Computed values

SrAg2TeSe (P3m1) was studied in r2SCAN+rVV10 and r2SCAN, where its electron Frohlich coupling equals 0.597, its electron polaron binding equals 11 meV, its electron polaron mass equals 0.16 m_e, its hole Frohlich coupling equals 1.10, its hole polaron binding equals 21 meV and its hole polaron mass equals 0.62 m_e.
trigonal InGa2F9 (P321) was studied in r2SCAN meta-GGA, where its mean on site force constant (In) equals 334 N/m, its mean on site force constant (Ga) equals 363 N/m and its mean on site force constant (F) equals 145 N/m.
orthorhombic Hg(OH)F (P2_12_12_1) was studied in r2SCAN with spin–orbit coupling, where its undoped Seebeck coefficient with scattering by density of states (900 K) equals -929 μV/K.
Within r2SCAN meta-GGA, hexagonal BaMg6Ag4 (P-6m2) is found to have a phonon energy below which half of the resistivity at 77 K lies of 8.6 meV.
cubic AgBi5S8 (F-43m) was studied in r2SCAN+rVV10 and r2SCAN, where its strongest Raman line equals 261 cm-1, its strongest Raman line percent of area equals 26, its strongest Raman line efficiency equals 8600 ×10⁻⁹ per cm per sr, its total Raman efficiency equals 33000 ×10⁻⁹ per cm per sr and its mean electronic permittivity equals 9.48.
cubic Ag3Ge5P6 (I-43m) was studied in r2SCAN meta-GGA, where its highest phonon frequency equals 389 cm-1, its highest longitudinal phonon frequency at gamma equals 389 cm-1, its mean phonon frequency equals 211 cm-1, its Debye temperature of the mean phonon frequency equals 404 K, its widest phonon gap equals 94 cm-1 and its zero point energy equals 39.2 meV/atom.
Within r2SCAN meta-GGA, trigonal ordered Zr0.25Ti0.75Sb0.5P0.5 (P3m1) is found to have a phonon-limited resistivity at 300 K of 37 μΩ cm.
Within r2SCAN meta-GGA, rhombohedral BiInO3 (R3c) (remark: signs depend on the cell's orientation) is found to have a piezoelectric strain coefficient (d15) of 139 pC/N, a piezoelectric strain coefficient (d22) of 68.4 pC/N, a piezoelectric strain coefficient (d31) of 8.1 pC/N and a piezoelectric strain coefficient (d33) of 11.8 pC/N.